Calculated properties

gaseous α-terpinene, name: 1-isopropyl-4-methyl-1,3-cyclohexadiene
functional: ωB97X-D3(BJ)
net charge on each CH2 group from Hirshfeld population analysis: 0.02 e

gaseous CH2=C=CH2, name: allene
functional: ωB97X-D3(BJ)
net charge on each CH2 group from Hirshfeld population analysis: 0.02 e
Hirshfeld charge on the C atom not bonded to H: -0.04 e